Relaxed structures from a DFT study of an ordered monolayer of the sulfonic acid C8H18O3S (R-SO3H → RSO3* + H*, R = octyl, H* on a surface anion) on bare RuO2(110)

They can include metastable forms, forms that only their symmetry keeps from distorting, and reference structures, such as a clean host or a free molecule. Many lattices were held, and may come from another functional. Learned potentials proposed many of the starting structures, and made any amorphous part.

A slab (16 C, 36 H, 30 O, 12 Ru and 2 S atoms), relaxed in rev-vdW-DF2 with the first 12 atoms held:
96
Lattice="5.1393 -3.4846 0 3.544 5.2269 0 0 0 42" pbc="T T F"
O 2.57 -1.742 1
O 0 0 1
Ru 3.855 -2.614 2.229
O 4.937 -1.017 2.229
Ru 1.285 -0.871 2.229
O 2.367 0.725 2.229
Ru 4.342 0.871 2.229
O 6.316 1.017 2.229
Ru 1.772 2.613 2.229
O 3.747 2.759 2.229
O 2.57 -1.742 3.457
O 0 0 3.457
O 4.337 0.867 4.146
O 1.772 2.607 4.146
O 4.537 -1.607 5.396
Ru 5.624 -0.006 5.376
O 1.97 0.138 5.395
O 6.711 1.598 5.393
Ru 3.056 1.739 5.38
O 4.14 3.339 5.392
Ru 6.109 3.48 5.402
Ru 3.542 5.22 5.402
O 6.9 -0.862 6.624
O 4.356 0.862 6.623
O 6.108 3.478 7.343
O 3.542 5.22 7.343
O 2.356 0.697 8.495
O 3.756 2.767 8.529
Ru 3.858 -2.61 8.562
O 4.952 -1.001 8.602
Ru 4.324 0.874 8.551
O 6.302 0.986 8.621
Ru 1.79 2.589 8.554
Ru 4.827 4.352 8.573
O 5.122 -3.47 9.788
O 6.128 3.472 9.791
O 4.068 0.946 10.604
O 1.959 2.32 10.604
H 8.339 1.625 10.739
H 6.094 3.109 10.731
S 3.261 2.017 11.336
O 4.038 3.214 11.577
O 7.015 2.02 11.791
H 2.389 0.275 12.641
O 5.009 -1.599 12.807
C 2.783 1.278 12.878
S 3.874 -2.49 13.05
H 1.942 1.907 13.211
H 4.712 0.534 13.47
O 2.728 -1.825 13.673
H 3.685 4.446 13.673
C 3.957 1.241 13.852
H 4.434 2.231 13.9
H 7.135 0.729 14.232
C 7.968 1.451 14.166
H 2.98 -0.148 15.202
C 3.521 0.813 15.256
H 5.581 -2.44 15.405
C 4.795 -3.207 15.531
H 5.431 -0.064 15.742
H 2.817 1.559 15.674
H 7.462 2.532 15.966
H 4.577 3.917 16.042
C 4.728 0.669 16.186
H 5.275 1.631 16.232
C 3.694 4.418 16.483
H 2.914 3.64 16.589
H 3.84 -0.754 17.553
C 4.368 0.219 17.601
H 1.281 0.523 17.756
C 0.505 -0.26 17.863
H 3.648 0.936 18.042
H 6.304 -0.621 18.084
H 8.301 1.987 18.296
H 5.423 3.384 18.388
C 5.58 0.094 18.524
H 6.105 1.069 18.572
C 4.543 3.893 18.829
H 3.764 3.114 18.94
H 4.715 -1.339 19.888
C 5.223 -0.358 19.94
H 2.149 -0.007 20.083
C 1.373 -0.786 20.204
H 4.484 0.346 20.366
H 2.04 2.323 20.472
H 0.497 -0.276 20.652
H 6.277 2.84 20.696
C 6.432 -0.454 20.868
H 6.927 0.526 20.977
C 5.427 3.37 21.167
H 4.639 2.608 21.318
H 6.146 -0.801 21.874
H 3.126 -0.549 22.391
C 2.318 -1.288 22.517
H 1.478 -0.779 23.019
H 6.229 3.15 23.192

A slab (16 C, 36 H, 30 O, 12 Ru and 2 S atoms), relaxed in rev-vdW-DF2 with the first 12 atoms held:
96
Lattice="5.1393 -3.4846 0 3.544 5.2269 0 0 0 42" pbc="T T F"
O 2.57 -1.742 1
O 0 0 1
Ru 3.855 -2.614 2.229
O 4.937 -1.017 2.229
Ru 1.285 -0.871 2.229
O 2.367 0.725 2.229
Ru 4.342 0.871 2.229
O 6.316 1.017 2.229
Ru 1.772 2.613 2.229
O 3.747 2.759 2.229
O 2.57 -1.742 3.457
O 0 0 3.457
O 4.342 0.877 4.142
O 1.779 2.615 4.144
Ru 5.141 -3.479 5.404
Ru 2.573 -1.739 5.4
O 4.543 -1.597 5.38
Ru 5.631 0.002 5.368
O 1.973 0.144 5.39
O 6.714 1.606 5.392
Ru 3.058 1.744 5.375
O 4.145 3.348 5.402
O 6.898 -0.861 6.618
O 4.36 0.86 6.611
O 2.597 -1.722 7.327
O 5.138 -3.443 7.356
O 2.395 0.728 8.531
Ru 4.362 0.91 8.526
Ru 1.82 2.623 8.544
O 3.783 2.792 8.468
Ru 3.879 -2.578 8.607
O 4.978 -0.959 8.641
Ru 1.29 -0.842 8.573
O 6.328 1.019 8.603
O 3.545 5.224 9.725
O 6.086 3.497 9.88
O 4.246 1.147 10.611
O 2.147 2.515 10.615
H 2.716 -1.2 10.703
H 8.122 1.702 11.184
S 2.959 1.466 11.335
O 2.21 0.256 11.651
O 7.522 1.695 12.024
O 5.061 -1.328 12.399
H 4.115 3.083 12.553
C 3.429 2.273 12.85
S 4.286 -2.367 13.037
H 2.475 2.713 13.19
H 5.033 0.986 13.484
O 3.024 -2.013 13.649
H 1.053 -0.044 13.766
C 4.065 1.336 13.877
H 3.435 0.442 14.017
C 5.272 -3.193 14.272
H 8.227 1.152 14.572
H 4.767 3.032 15.01
H 6.111 -1.396 15.136
C 4.273 2.07 15.207
C 5.55 -2.289 15.466
H 6.077 0.995 15.704
H 3.291 2.298 15.667
H 4.591 -1.927 15.88
H 2.15 0.088 16.125
C 5.138 1.3 16.208
H 4.634 0.364 16.514
C 1.193 0.451 16.547
H 4.173 4.773 16.842
H 6.014 3.05 17.111
C 5.48 2.139 17.441
H 2.006 2.219 17.493
C 1.463 1.301 17.785
H 4.541 2.494 17.912
H 7.269 1.069 18.037
H 5.639 -1.843 18.212
H 3.216 0.208 18.414
C 6.323 1.422 18.497
H 5.795 0.513 18.841
C 2.26 0.555 18.853
H 1.711 -0.362 19.14
H 3.642 -2.018 19.347
C 6.646 2.311 19.699
H 3.09 2.308 19.804
C 2.551 1.387 20.099
H 5.698 2.683 20.134
H 3.284 4.731 20.382
H 1.595 1.726 20.546
H 4.304 0.273 20.695
C 7.465 1.616 20.784
C 3.368 0.642 21.155
H 6.925 0.751 21.201
H 2.812 -0.259 21.477
H 7.694 2.302 21.616
H 4.278 2.398 22.079
C 3.699 1.506 22.372
H 2.781 1.857 22.869
H 4.292 0.951 23.115

A slab (16 C, 36 H, 30 O, 12 Ru and 2 S atoms), relaxed in rev-vdW-DF2 with the first 12 atoms held:
96
Lattice="5.1393 -3.4846 0 3.544 5.2269 0 0 0 42" pbc="T T F"
O 2.57 -1.742 1
O 0 0 1
Ru 3.855 -2.614 2.229
O 4.937 -1.017 2.229
Ru 1.285 -0.871 2.229
O 2.367 0.725 2.229
Ru 4.342 0.871 2.229
O 6.316 1.017 2.229
Ru 1.772 2.613 2.229
O 3.747 2.759 2.229
O 2.57 -1.742 3.457
O 0 0 3.457
O 6.908 -0.87 4.139
O 4.343 0.868 4.138
O 4.54 -1.603 5.395
Ru 5.626 -0.001 5.366
O 1.97 0.137 5.393
O 6.712 1.6 5.399
Ru 3.055 1.74 5.361
O 4.144 3.343 5.398
Ru 6.114 3.482 5.414
Ru 3.543 5.225 5.411
O 4.327 0.882 6.603
O 1.785 2.603 6.603
O 2.575 -1.73 7.36
O 0.008 0.006 7.359
O 4.928 -1.029 8.496
Ru 6.895 -0.844 8.521
Ru 4.358 0.867 8.52
O 6.324 1.049 8.489
Ru 3.863 -2.608 8.591
Ru 1.289 -0.854 8.59
O 2.38 0.759 8.604
O 3.739 2.747 8.591
O 2.565 -1.732 9.831
O 3.555 5.215 9.823
O 6.69 -0.665 10.55
O 4.517 0.655 10.56
H 5.91 3.316 10.785
H 3.654 4.976 10.824
S 5.772 0.263 11.339
O 6.454 1.444 11.82
H 4.764 -1.664 12.011
O 4.452 4.407 12.055
C 5.169 -0.824 12.6
H 3.598 0.621 13.041
H 6.092 -1.156 13.098
O 2.99 2.776 13.183
S 4.063 3.757 13.351
C 4.132 -0.209 13.533
H 3.367 -0.986 13.694
H 7.678 1.974 13.929
O 5.242 3.197 14.021
H 0.688 0.6 14.43
C 3.443 5.057 14.415
H 5.312 1.121 14.784
C 4.657 0.239 14.894
H 5.268 -0.568 15.345
H 2.877 1.366 15.336
H 7.556 0.237 15.772
C 3.485 0.575 15.817
C 3.152 4.544 15.824
H 2.828 -0.315 15.893
H 6.823 2.58 16.291
H 4.078 4.121 16.255
H 4.937 -2.218 16.746
C 7.756 2.173 16.726
C 3.88 1.025 17.22
H 4.485 1.95 17.157
H 4.534 0.26 17.683
H 2.01 2.023 17.651
H 6.799 0.847 18.141
C 2.666 1.262 18.119
H 2.065 0.332 18.168
C 7.497 1.705 18.157
H 5.994 3.193 18.593
H 3.302 4.81 18.596
H 4.086 -1.569 19.079
C 6.926 2.804 19.051
C 3.022 1.707 19.537
H 3.618 2.636 19.485
H 6.267 -0.795 19.979
H 3.679 0.947 19.999
H 5.93 1.484 20.44
C 1.795 1.93 20.419
H 1.212 1 20.528
C 6.625 2.343 20.476
H 5.134 3.86 20.836
H 7.553 1.963 20.948
H 3.195 -0.955 21.448
H 2.072 2.274 21.428
C 6.018 3.439 21.351
H 4.864 2.132 22.658
C 5.61 2.941 22.736
H 6.478 2.54 23.285
H 5.17 3.746 23.345

A slab (16 C, 36 H, 42 O, 18 Ru and 2 S atoms), relaxed in rev-vdW-DF2 with the first 18 atoms held:
114
Lattice="-1.5952 8.7116 0 -6.1137 -3.4846 0 0 0 42" pbc="T T F"
O 0 0 1
O -2.569 1.742 1
O -5.139 3.484 1
O -6.316 -1.017 2.229
Ru -4.341 -0.871 2.229
O -2.367 -0.726 2.229
Ru -1.285 0.871 2.229
O -4.937 1.017 2.229
Ru -3.854 2.613 2.229
O -2.772 4.21 2.229
Ru -6.424 4.356 2.229
Ru -0.797 4.356 2.229
O -5.341 5.952 2.229
Ru -3.367 6.098 2.229
O -1.393 6.244 2.229
O 0 0 3.457
O -2.569 1.742 3.457
O -5.139 3.484 3.457
O -4.344 -0.881 4.141
O -0.804 4.351 4.143
O -3.373 6.09 4.141
O -1.976 -0.15 5.377
Ru -5.629 -0.006 5.366
O -4.543 1.595 5.382
Ru -2.574 1.733 5.399
O -0.602 1.878 5.392
O -7.115 3.34 5.388
Ru -5.143 3.479 5.401
O -3.172 3.618 5.398
Ru -2.092 5.224 5.372
O -5.745 5.362 5.398
Ru -4.652 6.961 5.372
Ru -1.602 8.704 5.404
O -4.33 -0.887 6.609
O -0.807 4.361 6.601
O -3.374 6.103 6.631
O -2.593 1.704 7.326
O -1.621 8.672 7.34
O -5.146 3.481 7.351
O -6.344 -1.06 8.483
Ru -4.38 -0.883 8.524
Ru -6.899 0.835 8.51
O -4.939 1.003 8.508
O -2.745 4.179 8.546
O -2.392 -0.764 8.637
Ru -1.312 0.839 8.575
Ru -3.866 2.613 8.597
Ru -6.429 4.321 8.609
O -5.362 5.956 8.591
Ru -3.385 6.057 8.571
O -1.419 6.194 8.604
O -5.148 3.459 9.682
O -6.1 -3.464 9.862
O -2.584 1.741 9.918
O -4.597 -0.685 10.604
O -6.738 0.658 10.582
H -2.968 1.193 10.642
O -3.398 5.728 10.591
H -2.059 8.299 10.657
S -5.582 0.163 11.405
O -1.515 -0.808 11.702
H -0.318 1.556 11.922
S -3.193 6.436 11.915
H -5.499 6.347 12.027
O -4.876 1.216 12.102
C -6.278 -1.028 12.539
H -2.253 3.021 12.558
H -4.826 3.992 12.693
O -2.093 5.869 12.657
C -4.722 6.162 12.783
H -5.453 -1.225 13.242
C -1.442 2.835 13.282
H -7.038 4.826 13.424
C -4.874 4.799 13.446
H -3.16 -1.737 13.532
H -1.815 0.735 13.602
H -1.301 3.769 13.851
C -1.793 1.661 14.207
H -3.935 1.935 14.203
H -4.047 4.641 14.159
C -6.225 4.767 14.171
H -6.398 2.634 14.423
H -6.313 5.675 14.802
H -0.978 1.522 14.944
C -3.128 1.789 14.94
C -6.459 3.541 15.048
H -2.487 7.236 14.959
H -3.313 -0.35 15.127
H -5.579 0.624 15.632
H -3.123 2.685 15.589
C -1.711 7.086 15.733
C -3.422 0.541 15.777
H -5.66 3.467 15.809
H -1.978 4.949 15.911
H -4.204 6 16.329
C -4.809 0.507 16.419
H -1.755 7.98 16.388
H -4.939 -1.648 16.524
H -2.648 0.428 16.561
C -2.062 5.847 16.554
H -4.932 1.377 17.092
H -1.139 2.744 17.058
C -5.075 -0.782 17.2
C -3.468 5.912 17.151
H -1.321 5.712 17.365
H -3.751 3.769 17.466
H -3.566 6.843 17.74
C -6.468 -0.84 17.825
H -4.308 -0.895 17.989
C -3.823 4.713 18.03
H -0.52 1.692 18.355
H -4.85 4.79 18.422
H -6.613 -0.023 18.551
H -3.138 4.636 18.89

A slab (16 C, 36 H, 42 O, 18 Ru and 2 S atoms), relaxed in rev-vdW-DF2 with the first 18 atoms held:
114
Lattice="7.7089 -5.2269 0 3.544 5.2269 0 0 0 42" pbc="T T F"
O 5.139 -3.485 1
O 2.57 -1.742 1
O 0 0 1
Ru 6.424 -4.356 2.229
O 7.507 -2.76 2.229
Ru 3.855 -2.614 2.229
O 4.937 -1.017 2.229
Ru 1.285 -0.871 2.229
Ru 6.911 -0.871 2.229
O 8.886 -0.725 2.229
O 2.367 0.725 2.229
Ru 4.342 0.871 2.229
O 6.316 1.017 2.229
Ru 1.772 2.613 2.229
O 3.747 2.759 2.229
O 5.139 -3.485 3.457
O 2.57 -1.742 3.457
O 0 0 3.457
O 6.897 -0.891 4.143
O 4.329 0.85 4.14
O 1.761 2.593 4.144
O 7.096 -3.36 5.417
Ru 8.187 -1.756 5.37
O 4.531 -1.614 5.41
O 9.268 -0.154 5.368
Ru 5.614 -0.01 5.372
O 1.963 0.122 5.415
O 6.7 1.585 5.364
Ru 3.054 1.724 5.372
Ru 8.668 1.729 5.404
O 4.136 3.322 5.364
Ru 6.105 3.467 5.406
Ru 3.532 5.206 5.397
O 6.893 -0.86 6.612
O 4.345 0.861 6.631
O 1.783 2.599 6.604
O 8.602 1.66 7.337
O 6.06 3.391 7.344
O 3.486 5.107 7.332
O 7.455 -2.859 8.393
Ru 9.411 -2.683 8.515
O 4.885 -1.113 8.532
Ru 6.866 -0.982 8.525
O 2.313 0.668 8.508
O 8.82 -0.794 8.577
Ru 4.285 0.772 8.577
Ru 9.932 0.779 8.566
Ru 7.326 2.511 8.598
Ru 4.764 4.281 8.598
O 6.254 0.904 8.686
O 3.689 2.649 8.658
O 11.211 -0.047 9.683
O 8.686 1.695 9.885
O 6.088 3.495 9.907
H 5.598 -2.876 10.474
H 3.01 -1.057 10.474
O 9.189 -2.625 10.565
O 6.91 -1.535 10.589
O 3.989 0.516 10.582
S 8.082 -2.041 11.428
H 8.578 0.221 11.5
O 6.208 1.073 11.551
H 4.035 2.991 11.637
S 4.825 0.797 11.874
H 9.867 -0.772 12.25
C 8.781 -0.597 12.208
O 7.632 -3.006 12.396
C 4.1 2.31 12.503
O 4.533 -0.288 12.794
H 3.081 2.045 12.831
H 0.766 -0.294 13.237
H 5.988 3.041 13.247
H 8.311 1.83 13.287
H 7.082 -0.334 13.541
C 8.182 -0.302 13.584
C 4.958 2.901 13.619
H 6.229 -4.114 13.956
C 8.673 1.081 14.018
C 4.41 4.246 14.101
H 8.504 -1.079 14.299
H 5.012 2.189 14.464
H 3.391 4.113 14.518
H 2.78 -0.205 14.716
H 8.799 -3.54 14.765
H 4.864 -1.601 15.001
C 1.77 -0.329 15.148
C 8.252 1.513 15.421
H 7.149 1.509 15.509
H 6.353 -2.329 15.604
C 1.25 1.023 15.636
C 5.254 -2.322 15.744
H 1.885 -1.014 16.012
H 7.962 -4.335 16.103
H 8.624 0.784 16.168
H 3.184 1.842 16.157
H 9.199 -1.516 16.274
C 2.192 1.701 16.632
H 5.062 0.27 16.65
C 9.392 -2.177 17.139
C 4.937 -1.823 17.152
H 6.579 -0.425 17.223
H 3.841 -1.825 17.313
C 5.489 -0.419 17.404
H 2.364 1.027 17.493
H 8.413 -2.318 17.635
H 3.634 3.904 17.611
H 5.356 -2.525 17.901
C 2.657 3.738 18.096
H 9.985 -0.51 18.428
C 5.206 0.113 18.807
H 5.604 1.132 18.941
H 4.123 0.148 19.009
H 2.834 3.123 18.993
H 5.666 -0.531 19.575

A slab (16 C, 36 H, 42 O, 18 Ru and 2 S atoms), relaxed in rev-vdW-DF2 with the first 18 atoms held:
114
Lattice="-1.5952 8.7116 0 -6.1137 -3.4846 0 0 0 42" pbc="T T F"
O 0 0 1
O -2.569 1.742 1
O -5.139 3.484 1
O -6.316 -1.017 2.229
Ru -4.341 -0.871 2.229
O -2.367 -0.726 2.229
Ru -1.285 0.871 2.229
O -4.937 1.017 2.229
Ru -3.854 2.613 2.229
O -2.772 4.21 2.229
Ru -6.424 4.356 2.229
Ru -0.797 4.356 2.229
O -5.341 5.952 2.229
Ru -3.367 6.098 2.229
O -1.393 6.244 2.229
O 0 0 3.457
O -2.569 1.742 3.457
O -5.139 3.484 3.457
O -4.327 -0.852 4.145
O -6.9 0.888 4.146
O -3.354 6.115 4.142
Ru -6.102 -3.47 5.4
Ru -3.044 -1.732 5.374
O -1.958 -0.127 5.41
Ru -5.617 0.013 5.374
O -4.53 1.619 5.412
Ru -2.558 1.759 5.398
O -0.587 1.897 5.372
O -7.1 3.357 5.403
Ru -5.128 3.504 5.4
O -3.159 3.643 5.369
Ru -2.075 5.243 5.376
O -5.728 5.386 5.363
O -4.323 -0.881 6.614
O -0.804 4.373 6.616
O -3.368 6.1 6.632
O -6.072 -3.425 7.329
O -2.513 1.828 7.342
O -5.081 3.581 7.329
O -4.879 1.1 8.429
Ru -4.303 -0.787 8.531
O -2.333 -0.676 8.541
Ru -6.83 0.925 8.536
O -1.328 6.29 8.526
O -6.253 -0.969 8.569
Ru -1.26 0.933 8.592
Ru -3.783 2.689 8.589
Ru -6.381 4.422 8.569
Ru -3.311 6.165 8.569
O -2.7 4.3 8.658
O -5.298 6.033 8.663
O -2.52 1.812 9.686
O -5.129 3.504 9.847
O -0.017 -0.005 9.905
H -2.061 8.004 10.449
O -4.335 -0.387 10.576
O -6.558 0.824 10.594
H -4.974 4.105 10.649
O -3.003 6.4 10.627
S -5.444 0.204 11.428
H -6.092 -2.015 11.477
O -5.084 5.444 11.546
H -2.719 3.95 11.84
S -3.782 6.029 11.902
C -6.187 -1.21 12.223
H -1.139 2.514 12.344
O -4.941 1.147 12.395
C -2.85 4.696 12.644
O -3.809 7.159 12.8
H -1.861 5.106 12.909
H -7.156 5.003 13.105
C -5.527 -1.603 13.545
H -4.432 -1.542 13.465
H -4.638 3.869 13.524
H -2.856 2.116 13.555
H -0.946 0.369 13.816
C -3.61 4.116 13.839
C -5.961 -3.032 13.884
H -5.835 -0.898 14.338
C -2.945 2.849 14.377
H -3.682 4.881 14.633
H -1.921 3.078 14.73
H -7.025 3.088 14.759
H -3.041 0.201 15.086
H -4.777 2.019 15.15
C -7.105 5.189 15.257
H -2.498 7.13 15.302
H -6.006 5.282 15.353
C -3.744 2.197 15.505
C -1.414 7.224 15.504
H -5.943 -2.873 16.042
C -3.134 0.872 15.962
H -2.103 1.049 16.327
H -3.819 2.893 16.364
H -1.034 4.613 16.386
H -3.219 -1.814 16.584
H -4.97 -0.014 16.687
H -2.643 5.181 16.849
C -7.23 3.221 16.91
C -3.938 0.164 17.05
H -6.146 3.3 17.121
C -1.57 5.259 17.108
C -3.321 -1.168 17.476
H -1.619 7.353 17.653
H -2.293 -0.989 17.843
H -4.034 0.826 17.933
H -5.161 -2.083 18.211
C -1.351 4.737 18.527
C -4.129 -1.894 18.55
H -1.667 3.686 18.627
H -6.402 1.311 18.812
H -5.276 5.845 18.81
H -1.926 5.332 19.257
H -4.189 -1.294 19.473

A slab (8 C, 18 H, 27 O, 12 Ru and 1 S atoms), relaxed in rev-vdW-DF2 with the first 12 atoms held:
66
Lattice="5.1393 -3.4846 0 3.544 5.2269 0 0 0 42" pbc="T T F"
O 2.57 -1.742 1
O 0 0 1
Ru 3.855 -2.614 2.229
O 4.937 -1.017 2.229
Ru 1.285 -0.871 2.229
O 2.367 0.725 2.229
Ru 4.342 0.871 2.229
O 6.316 1.017 2.229
Ru 1.772 2.613 2.229
O 3.747 2.759 2.229
O 2.57 -1.742 3.457
O 0 0 3.457
O 4.332 0.864 4.141
O 1.769 2.6 4.139
O 4.536 -1.61 5.397
Ru 5.621 -0.006 5.362
O 1.965 0.132 5.407
O 6.709 1.591 5.371
Ru 3.054 1.734 5.37
Ru 8.677 1.735 5.4
O 4.136 3.337 5.383
Ru 6.108 3.474 5.403
O 6.898 -0.858 6.602
O 4.358 0.859 6.612
O 8.648 1.711 7.334
O 6.096 3.42 7.354
O 2.343 0.68 8.451
Ru 4.307 0.849 8.537
Ru 1.765 2.56 8.509
O 4.933 -1.032 8.589
Ru 7.379 2.574 8.628
O 3.716 2.739 8.554
Ru 4.816 4.32 8.592
O 6.29 0.943 8.656
O 6.086 3.455 9.685
O 3.541 5.201 9.982
H 0.465 0.65 10.529
O 4.088 0.986 10.625
O 1.835 2.152 10.587
S 2.948 1.551 11.436
H 4.251 3.492 11.658
H 7.029 0.728 12.066
O 2.396 0.571 12.342
C 3.601 2.935 12.351
C 7.61 0.318 12.909
H 4.225 2.483 13.14
H 0.248 0.263 13.172
H 6.517 2.789 13.329
H 6.922 -0.303 13.51
C 8.168 1.463 13.756
H 4.796 -1.024 14.174
C 7.095 2.451 14.21
H 2.391 -0.326 14.638
H 3.555 4.538 14.639
C 4.148 -1.551 14.902
H 6.382 1.946 14.889
H 4.336 1.169 15.108
C 3.111 -0.565 15.439
H 2.026 2.033 15.619
H 4.81 -1.878 15.726
C 3.745 0.735 15.936
H 2.534 -1.038 16.258
C 2.729 1.765 16.424
H 4.472 0.51 16.74
H 3.22 2.691 16.765
H 2.133 1.373 17.265

A slab (8 C, 18 H, 27 O, 12 Ru and 1 S atoms), relaxed in rev-vdW-DF2 with the first 12 atoms held:
66
Lattice="0.9744 6.9692 0 -5.1393 3.4846 0 0 0 42" pbc="T T F"
O 0 0 1
O -2.569 1.742 1
Ru -1.285 0.871 2.229
O -0.202 2.467 2.229
Ru -3.854 2.613 2.229
O -2.772 4.21 2.229
Ru -0.797 4.356 2.229
Ru -3.367 6.098 2.229
O -1.393 6.244 2.229
O -3.962 7.986 2.229
O 0 0 3.457
O -2.569 1.742 3.457
O -0.794 4.367 4.144
O -3.357 6.107 4.143
Ru -2.565 1.751 5.395
O -0.595 1.892 5.375
Ru -5.133 3.496 5.401
O -3.162 3.632 5.374
Ru -2.079 5.232 5.376
O -0.992 6.836 5.402
Ru -4.648 6.976 5.37
O -3.561 8.58 5.403
O -0.782 4.348 6.619
O -3.392 6.094 6.615
O -2.543 1.787 7.327
O -5.104 3.538 7.348
Ru -0.793 4.402 8.54
Ru -3.325 6.125 8.536
O -1.364 6.287 8.45
Ru -1.256 0.921 8.599
Ru -3.845 2.631 8.599
O -2.751 4.239 8.566
O -3.956 7.996 8.589
O -0.165 2.531 8.672
O -5.13 3.508 9.675
O -2.564 1.754 9.968
H -2.034 8.018 10.503
O -1.006 4.566 10.638
O -2.871 6.28 10.613
H -3.731 3.835 11.276
S -1.989 5.358 11.463
C -3.203 4.253 12.147
O -1.326 6.108 12.499
H -3.342 8.785 12.494
H -1.954 2.542 12.631
H -3.899 4.951 12.645
C -2.738 3.161 13.101
C -2.999 9.277 13.426
H -4.366 6.982 13.66
H -3.833 9.943 13.717
H -2.312 3.607 14.016
H -1.967 7.556 14.244
C -2.812 8.214 14.505
H -0.396 1.546 14.737
C -4.086 7.38 14.656
H 0.216 4.559 14.951
H -3.142 5.561 15.351
H -2.561 8.693 15.47
C -3.979 6.224 15.648
C -0.13 1.923 15.743
H -0.96 2.593 16.038
H -4.359 3.557 16.449
C -0.044 0.753 16.72
H -3.716 6.616 16.65
H 0 7.133 16.73
H 0.144 1.107 17.747

A slab (8 C, 18 H, 27 O, 12 Ru and 1 S atoms), relaxed in rev-vdW-DF2 with the first 12 atoms held:
66
Lattice="5.1393 -3.4846 0 3.544 5.2269 0 0 0 42" pbc="T T F"
O 2.57 -1.742 1
O 0 0 1
Ru 3.855 -2.614 2.229
O 4.937 -1.017 2.229
Ru 1.285 -0.871 2.229
O 2.367 0.725 2.229
Ru 4.342 0.871 2.229
O 6.316 1.017 2.229
Ru 1.772 2.613 2.229
O 3.747 2.759 2.229
O 2.57 -1.742 3.457
O 0 0 3.457
O 6.902 -0.878 4.139
O 4.34 0.86 4.14
O 4.537 -1.609 5.405
Ru 5.622 -0.005 5.368
O 1.966 0.134 5.396
O 6.711 1.594 5.385
Ru 3.055 1.736 5.361
O 4.136 3.338 5.374
Ru 6.108 3.477 5.404
Ru 3.541 5.219 5.401
O 4.329 0.883 6.606
O 1.789 2.604 6.604
O 3.532 5.186 7.337
O 6.07 3.454 7.357
O 4.919 -1.057 8.459
Ru 6.876 -0.887 8.514
Ru 4.336 0.829 8.524
O 6.308 0.99 8.549
O 2.355 0.725 8.59
Ru 7.375 2.593 8.597
O 3.701 2.709 8.649
Ru 4.805 4.329 8.631
O 6.098 3.451 9.688
O 8.658 1.726 9.989
H 5.545 -2.85 10.59
O 6.559 -0.856 10.622
O 4.464 0.579 10.583
S 5.465 -0.174 11.426
H 7.071 1.504 11.771
H 5.049 2.807 11.936
O 4.818 -1.132 12.293
C 6.259 1.097 12.395
C 5.268 2.185 12.819
H 2.114 -0.269 12.964
H 4.313 1.731 13.137
H 6.696 0.555 13.25
H 3.405 -2.152 13.869
C 1.8 -0.735 13.918
C 5.849 3.05 13.948
H 4.236 4.511 13.924
H 2.286 2.024 14.152
H 5.613 2.59 14.925
H 5.957 -1.858 15.048
H 3.443 0.013 15.096
C 2.337 0.08 15.094
C 1.922 1.55 15.085
H 7.616 0.84 15.42
H 2.002 -0.386 16.041
H 6.095 0.428 16.248
C 7.191 0.314 16.292
H 3.551 2.236 16.33
C 2.449 2.323 16.295
H 7.547 0.836 17.194
H 2.076 1.841 17.218

A slab (8 C, 18 H, 27 O, 12 Ru and 1 S atoms), relaxed in rev-vdW-DF2 with the first 12 atoms held:
66
Lattice="0.9744 6.9692 0 -5.1393 3.4846 0 0 0 42" pbc="T T F"
O 0 0 1
O -2.569 1.742 1
Ru -1.285 0.871 2.229
O -0.202 2.467 2.229
Ru -3.854 2.613 2.229
O -2.772 4.21 2.229
Ru -0.797 4.356 2.229
Ru -3.367 6.098 2.229
O -1.393 6.244 2.229
O -3.962 7.986 2.229
O 0 0 3.457
O -2.569 1.742 3.457
O -0.797 4.349 4.143
O -3.373 6.096 4.141
O -0.603 1.88 5.394
Ru 0.486 3.482 5.373
O -3.171 3.62 5.395
Ru -2.085 5.221 5.367
O -1 6.824 5.384
Ru 0.97 6.967 5.402
O -3.569 8.569 5.389
Ru -1.598 8.707 5.399
O -0.811 4.366 6.622
O -3.355 6.083 6.605
O -1.609 8.69 7.33
O 0.956 6.958 7.355
O -0.22 2.442 8.499
Ru -0.786 4.323 8.542
Ru -3.392 6.073 8.515
O -3.956 7.962 8.529
O -2.754 4.204 8.603
O -1.429 6.201 8.638
Ru -0.332 7.805 8.611
Ru -2.887 9.582 8.6
O 0.966 6.957 9.684
O -2.571 1.777 9.926
O -3.625 6.104 10.602
O -0.517 4.109 10.695
H -2.048 8.351 10.714
S -4.401 7.139 11.381
H -0.545 1.091 11.7
O -3.538 8.234 11.816
H -1.782 2.103 12.488
C -0.784 1.651 12.619
C 0.242 2.758 12.838
H -0.944 6.082 12.857
H -3.937 5.843 13.204
H -0.104 3.526 13.546
C -0.776 0.687 13.81
H -4.96 3.615 13.808
C -0.963 6.663 13.8
H -1.919 7.22 13.8
H -2.19 4.21 14.093
H -0.803 1.26 14.758
H 0.042 5.156 14.982
C -0.915 5.716 15.001
C -2.083 4.732 15.067
H -3.19 2.165 15.244
H -3.026 5.293 15.211
H -0.891 6.31 15.936
H -0.988 3.156 16.059
C -3.101 2.692 16.21
C -1.947 3.694 16.182
H -4.062 3.198 16.397
H -1.989 8.902 16.996
H -1.878 4.214 17.155
